* Ti9In3O2 [C2/m, no. 12]: r²SCAN magnetization M 0.0 μB/atom